Computed values

[PW91] WTi3Si4 [Pm], +1% uniaxial strain along [100], other dimensions held: mean density of states in a window of roughly ±0.2 eV centred on E_F = 0.562 states/eV per atom
[PBE+D3(BJ)] HfS3SeTa [P3m1, No. 156]: mean density of states in a window of roughly ±0.2 eV centred on E_F = 0.368 states/eV per atom, Hill shear modulus = 32.79 GPa, Young's modulus (Voigt–Reuss–Hill average) = 78.68 GPa, C11 = 149.0 GPa, C12 = 29.53 GPa, C13 = 8.94 GPa